Crystal & Symmetry & Method & Lowest optical phonon at the zone centre (negative if imaginary) [cm⁻¹] \\
\hline
BiLuO4 & P2_1/c & SevenNet-0 (machine-learned potential) & 48.30 \\
AlGa3BAs5 & Imm2 & GGA-PBEsol & 58.82 \\
Ag2GeS3 & P2_1/c & MACE-MPA-0 (machine-learned potential) & 22.93 \\
WTa8 & I4/mmm & PET-OMAD-S (machine-learned potential) & 56.22 \\
SnPtMg2 & P4/mmm & MACE-MPA-0 (machine-learned potential) & 49.90 \\
CoIr2Ti4 & R-3m & MACE-MPA-0 (machine-learned potential) & 90.17 \\
RhLaP & P6_3/mmc & PET-OMat-S (machine-learned potential) & -65.90 \\
Ga2AgSc2 & P4/mbm & GGA-PBEsol & 62.55 \\